crystal; symmetry; method; theoretical electronic band gap of a single layer [eV]
NiS2O6F2; P-3; HSE06; 5.93